Simulation summary

| compound | space group | method | result |
|---|---|---|---|
| francium silver gold sulfide FrAgAu2S2 | C2/m, No. 12 | r2SCAN+rVV10 | DOS effective mass md* of the conduction band 0.41 m_e; CB effective density of states at room temperature 6.6e+18 cm^-3; energy separation to the next conduction band 0.50 eV; effective mass of a hole (m*h) 0.52 m_e; hole DOS mass mdh 0.54 m_e; valence-band effective DOS at room temperature 9.9e+18 cm^-3 |
| Am(NO3)(SO4)·3H2O | P21/m | r2SCAN+rVV10 | DOS effective mass md* of the conduction band 24 m_e; CB effective density of states at room temperature 2.9e+21 cm^-3; CB1–CB2 separation within the CBM spin channel 0.00 eV; energy of the opposite-spin conduction band minimum above the CBM 1.27 eV; hole DOS mass mdh 18 m_e; valence-band effective DOS at room temperature 1.9e+21 cm^-3 |
| Ca8Bi4H2O | I4/mmm | r2SCAN+rVV10 | DOS effective mass md* of the conduction band 1.2 m_e; CB effective density of states at room temperature 3.5e+19 cm^-3; energy separation to the next conduction band 0.00 eV; effective mass of a hole (m*h) 0.40 m_e; hole DOS mass mdh 0.55 m_e; valence-band effective DOS at room temperature 1e+19 cm^-3 |
| Ca4AsTe2Br | P2/m, No. 10 | r2SCAN+rVV10 | DOS effective mass md* of the conduction band 0.53 m_e; CB effective density of states at room temperature 9.6e+18 cm^-3; energy separation to the next conduction band 0.01 eV; effective mass of a hole (m*h) 0.58 m_e; hole DOS mass mdh 0.82 m_e; valence-band effective DOS at room temperature 1.9e+19 cm^-3 |
| calcium lanthanum titanium oxide Ca2La4Ti5O18 | R-3m, No. 166 | DFT-r2SCAN | DOS effective mass md* of the conduction band 3.6 m_e; CB effective density of states at room temperature 1.7e+20 cm^-3; energy separation to the next conduction band 0.00 eV; effective mass of a hole (m*h) 2.8 m_e; hole DOS mass mdh 3.8 m_e; valence-band effective DOS at room temperature 1.9e+20 cm^-3 |
| Ba3Cr2MoO9 | P63/mmc | r2SCAN+U | DOS effective mass md* of the conduction band 5.1 m_e; CB effective density of states at room temperature 2.9e+20 cm^-3; CB1–CB2 separation within the CBM spin channel 0.00 eV; effective mass of a hole (m*h) 8.4 m_e; hole DOS mass mdh 11 m_e; valence-band effective DOS at room temperature 8.6e+20 cm^-3 |
| Mo3Te2Se4 | P3m1, No. 156 | r2SCAN+rVV10 | DOS effective mass md* of the conduction band 2.3 m_e; CB effective density of states at room temperature 8.5e+19 cm^-3; energy separation to the next conduction band 0.01 eV; effective mass of a hole (m*h) 1.2 m_e; hole DOS mass mdh 3.2 m_e; valence-band effective DOS at room temperature 1.4e+20 cm^-3 |
| intermetallic CsRbAgBi | P2_1/m, No. 11 | r2SCAN+rVV10 | DOS effective mass md* of the conduction band 0.24 m_e; CB effective density of states at room temperature 3e+18 cm^-3; energy separation to the next conduction band 0.06 eV; effective mass of a hole (m*h) 3.0 m_e; hole DOS mass mdh 5.6 m_e; valence-band effective DOS at room temperature 3.4e+20 cm^-3 |
| Ca2CuTeO6 | P2_1/c, No. 14 | DFT-r2SCAN | DOS effective mass md* of the conduction band 7.1 m_e; CB effective density of states at room temperature 4.8e+20 cm^-3; CB1–CB2 separation within the CBM spin channel 0.12 eV; effective mass of a hole (m*h) 3.1 m_e; hole DOS mass mdh 5.7 m_e; valence-band effective DOS at room temperature 3.4e+20 cm^-3 |
| BaAcPSe | R3m, No. 160 | r2SCAN+rVV10 | DOS effective mass md* of the conduction band 0.97 m_e; CB effective density of states at room temperature 2.4e+19 cm^-3; energy separation to the next conduction band 2.62 eV; effective mass of a hole (m*h) 0.96 m_e; hole DOS mass mdh 2.7 m_e; valence-band effective DOS at room temperature 1.1e+20 cm^-3 |
| ordered Cs0.5K0.5BBr4 | P-3, No. 147 | r2SCAN+rVV10 | DOS effective mass md* of the conduction band 3.6 m_e; CB effective density of states at room temperature 1.7e+20 cm^-3; energy separation to the next conduction band 0.01 eV; effective mass of a hole (m*h) 7.5 m_e; hole DOS mass mdh 13 m_e; valence-band effective DOS at room temperature 1.2e+21 cm^-3 |
| lead plutonium ruthenium oxide PbPuRuO6 | P-31c, No. 163 | DFT-r2SCAN | DOS effective mass md* of the conduction band 26 m_e; CB effective density of states at room temperature 3.3e+21 cm^-3; CB1–CB2 separation within the CBM spin channel 0.00 eV; effective mass of a hole (m*h) 4.1 m_e; hole DOS mass mdh 5.3 m_e; valence-band effective DOS at room temperature 3e+20 cm^-3 |
| Sr2Cr2F10·H2O | Cmce, No. 64 | r2SCAN+U | DOS effective mass md* of the conduction band 8.6 m_e; CB effective density of states at room temperature 6.3e+20 cm^-3; CB1–CB2 separation within the CBM spin channel 0.00 eV; hole DOS mass mdh 32 m_e; valence-band effective DOS at room temperature 4.5e+21 cm^-3; energy separation to the next valence band of the same spin 0.00 eV |
| rubidium bismuth copper fluoride RbBiCu2F8 | I422, No. 97 | DFT-r2SCAN | DOS effective mass md* of the conduction band 9.9 m_e; CB effective density of states at room temperature 7.8e+20 cm^-3; CB1–CB2 separation within the CBM spin channel 0.00 eV; effective mass of a hole (m*h) 7.2 m_e; hole DOS mass mdh 9.2 m_e; valence-band effective DOS at room temperature 7e+20 cm^-3 |
| potassium strontium titanium phosphide K4Sr2TiP4 | Cc, No. 9 | r2SCAN+rVV10 | DOS effective mass md* of the conduction band 6.7 m_e; CB effective density of states at room temperature 4.4e+20 cm^-3; energy separation to the next conduction band 0.05 eV; effective mass of a hole (m*h) 4.8 m_e; hole DOS mass mdh 3.9 m_e; valence-band effective DOS at room temperature 2e+20 cm^-3 |
| C14H10CdN2O5 | P2/c, No. 13 | r2SCAN+rVV10 | DOS effective mass md* of the conduction band 5.7 m_e; CB effective density of states at room temperature 3.4e+20 cm^-3; energy separation to the next conduction band 0.00 eV; effective mass of a hole (m*h) 45 m_e; hole DOS mass mdh 18 m_e; valence-band effective DOS at room temperature 1.9e+21 cm^-3 |
| cesium cadmium tin fluoride Cs2CdSnF6 | P4/mmm, No. 123 | DFT-r2SCAN | DOS effective mass md* of the conduction band 0.54 m_e; CB effective density of states at room temperature 9.9e+18 cm^-3; energy separation to the next conduction band 2.83 eV; effective mass of a hole (m*h) 0.45 m_e; hole DOS mass mdh 0.71 m_e; valence-band effective DOS at room temperature 1.5e+19 cm^-3 |
| Na3SmDy2S6 | C2/m | DFT-r2SCAN | DOS effective mass md* of the conduction band 1.4 m_e; CB effective density of states at room temperature 4e+19 cm^-3; energy separation to the next conduction band 0.41 eV; effective mass of a hole (m*h) 1.1 m_e; hole DOS mass mdh 2.3 m_e; valence-band effective DOS at room temperature 8.6e+19 cm^-3 |
| SbCNS3F6 | P-1, No. 2 | r2SCAN+rVV10 | DOS effective mass md* of the conduction band 13 m_e; CB effective density of states at room temperature 1.2e+21 cm^-3; CB1–CB2 separation within the CBM spin channel 0.00 eV; effective mass of a hole (m*h) 14 m_e; hole DOS mass mdh 12 m_e; valence-band effective DOS at room temperature 1.1e+21 cm^-3 |
| Cs3KSb2O5 | Cm | r2SCAN+rVV10 | DOS effective mass md* of the conduction band 1.3 m_e; CB effective density of states at room temperature 3.6e+19 cm^-3; energy separation to the next conduction band 0.18 eV; effective mass of a hole (m*h) 2.2 m_e; hole DOS mass mdh 2.1 m_e; valence-band effective DOS at room temperature 7.5e+19 cm^-3 |
| sodium yttrium neptunium telluride Na2YNpTe4 | P2/m, No. 10 | r2SCAN+rVV10 | DOS effective mass md* of the conduction band 0.99 m_e; CB effective density of states at room temperature 2.5e+19 cm^-3; CB1–CB2 separation within the CBM spin channel 0.00 eV; effective mass of a hole (m*h) 1.1 m_e; hole DOS mass mdh 1.2 m_e; valence-band effective DOS at room temperature 3.4e+19 cm^-3 |
| lithium iron tungsten oxide Li2FeWO6 | P1, No. 1 | r2SCAN+U | DOS effective mass md* of the conduction band 3.1 m_e; CB effective density of states at room temperature 1.4e+20 cm^-3; CB1–CB2 separation within the CBM spin channel 1.50 eV; effective mass of a hole (m*h) 2.7 m_e; hole DOS mass mdh 3.2 m_e; valence-band effective DOS at room temperature 1.5e+20 cm^-3 |
| rubidium plutonium chloride Rb2PuCl5 | Pnma, No. 62 | r2SCAN+rVV10 | DOS effective mass md* of the conduction band 8.9 m_e; CB effective density of states at room temperature 6.7e+20 cm^-3; CB1–CB2 separation within the CBM spin channel 0.00 eV; energy of the opposite-spin conduction band minimum above the CBM 1.62 eV; hole DOS mass mdh 24 m_e; valence-band effective DOS at room temperature 2.9e+21 cm^-3 |
| Nd(SeO3)Cl | Pnma | DFT-r2SCAN | DOS effective mass md* of the conduction band 2.5 m_e; CB effective density of states at room temperature 1e+20 cm^-3; energy separation to the next conduction band 0.00 eV; effective mass of a hole (m*h) 7.2 m_e; hole DOS mass mdh 13 m_e; valence-band effective DOS at room temperature 1.1e+21 cm^-3 |
| zinc iron tantalum oxide Zn2FeTa2O8 | C2/c, No. 15 | r2SCAN+U | DOS effective mass md* of the conduction band 5.8 m_e; CB effective density of states at room temperature 3.5e+20 cm^-3; CB1–CB2 separation within the CBM spin channel 0.06 eV; hole DOS mass mdh 26 m_e; valence-band effective DOS at room temperature 3.4e+21 cm^-3; energy separation to the next valence band of the same spin 1.25 eV |
| CuHg(SeO3)2 | P2_1/c, No. 14 | DFT-r2SCAN | DOS effective mass md* of the conduction band 16 m_e; CB effective density of states at room temperature 1.6e+21 cm^-3; CB1–CB2 separation within the CBM spin channel 0.00 eV; effective mass of a hole (m*h) 13 m_e; hole DOS mass mdh 6.3 m_e; valence-band effective DOS at room temperature 4e+20 cm^-3 |
| calcium niobium oxide Ca2Nb2O7 | P-1, No. 2 | DFT-r2SCAN | DOS effective mass md* of the conduction band 14 m_e; CB effective density of states at room temperature 1.3e+21 cm^-3; energy separation to the next conduction band 0.00 eV; effective mass of a hole (m*h) 27 m_e; hole DOS mass mdh 14 m_e; valence-band effective DOS at room temperature 1.3e+21 cm^-3 |
| silver rhenium fluoride AgReF6 | R-3, No. 148 | DFT-r2SCAN | DOS effective mass md* of the conduction band 9.3 m_e; CB effective density of states at room temperature 7.1e+20 cm^-3; CB1–CB2 separation within the CBM spin channel 3.01 eV; energy of the opposite-spin conduction band minimum above the CBM 0.86 eV; effective mass of a hole (m*h) 3.6 m_e; hole DOS mass mdh 2.6 m_e |
| LaAlV2O8 | P-3m1 | DFT-r2SCAN | DOS effective mass md* of the conduction band 18 m_e; CB effective density of states at room temperature 1.8e+21 cm^-3; energy separation to the next conduction band 0.00 eV; effective mass of a hole (m*h) 2.0 m_e; hole DOS mass mdh 3.3 m_e; valence-band effective DOS at room temperature 1.5e+20 cm^-3 |
| lead manganese chloride PbMnCl4 | I4_1/amd, No. 141 | r2SCAN+U+rVV10 | DOS effective mass md* of the conduction band 1.6 m_e; CB effective density of states at room temperature 5.2e+19 cm^-3; CB1–CB2 separation within the CBM spin channel 0.05 eV; effective mass of a hole (m*h) 2.0 m_e; hole DOS mass mdh 6.0 m_e; valence-band effective DOS at room temperature 3.7e+20 cm^-3 |
| CaSO3 | Ama2, No. 40 | DFT-r2SCAN | DOS effective mass md* of the conduction band 5.0 m_e; CB effective density of states at room temperature 2.8e+20 cm^-3; energy separation to the next conduction band 0.08 eV; effective mass of a hole (m*h) 2.8 m_e; hole DOS mass mdh 7.8 m_e; valence-band effective DOS at room temperature 5.5e+20 cm^-3 |
| C6H15N3O7 | P2_1, No. 4 | r2SCAN+rVV10 | DOS effective mass md* of the conduction band 21 m_e; CB effective density of states at room temperature 2.4e+21 cm^-3; energy separation to the next conduction band 0.00 eV; hole DOS mass mdh 26 m_e; valence-band effective DOS at room temperature 3.4e+21 cm^-3; splitting of the top two valence bands 0.00 eV |